Calculated properties

1. parallel bilayer of SnS2 on H-MoTe2 midway between AbA BcA and AbA CaB stacking, sites lettered from the bottom, anions in capitals, strained to a common lattice: rev-vdW-DF2 in Quantum ESPRESSO on VASP's geometries (remark: not checked against measurements; rough, as the gap is nearly or fully closed; sensitive to the choice of valence shells) ΔE relative to AbA BcA stacking 31.54 meV per unit cell
2. a parallel bilayer of HfS2 on H-MoTe2 in AbA CaB stacking, sites lettered from the bottom, anions in capitals, strained to a common lattice: DFT (LDA) (remark: not checked against measurements; rough, as the gap is nearly or fully closed) ΔE relative to AbA BcA stacking 46.80 meV per unit cell, interlayer gap Δz between the interfacial atomic planes 3.214 Å, electrostatic potential jump from the vacuum below to the vacuum above -338.2 mV, ω$_{shear}$ (rigid layers) 8.0 cm^-1, LB mode frequency (rigid-layer approximation) 27.1 cm^-1